Simulation summary

Calculations on orthorhombic ordered CdS0.5Se0.5 in Pmc21, No. 26 with B1WC yield a calculated smallest direct gap of 1.760 eV.